compound & symmetry & system & functional & remark & surface formation energy [J m⁻²] \\
\hline
Ag3Sn2Si3P6 & I-43m & (110) slab & r²SCAN & may be polar & 0.8 \\
YSi3 & I4/mmm & (301) surface & r²SCAN & - & 0.9 \\
CaPdCu & Imma & (011) slab & r²SCAN & - & 1.1 \\
Ga5As3Te3 & Cm & (22-1) slab & r2SCAN+rVV10 & - & 0.7 \\
ZrMnSi2 & Immm & (110) slab & r²SCAN & - & 1.9 \\
Ag2HgSnTe2S2 & C2 & (100) slab & r2SCAN+rVV10 & may be polar & 0.7 \\
Pb15SnTe16 & Im-3m & (211) slab & r²SCAN & - & 0.3 \\
Cu2HgSnTe2Se2 & C2 & (111) slab & r2SCAN+rVV10 & - & 0.5 \\
PrGeSi & Imma & (001) surface & r²SCAN & - & 0.7 \\
CdGa4P4S & R3m & (11-26) slab & r2SCAN+rVV10 & - & 1.1 \\
ErPd2Ge & Pnma & (101) surface & r²SCAN & - & 1.4 \\
TiZn16Ge15As8P24 & P1 & (1-11) slab & r²SCAN & - & 0.9 \\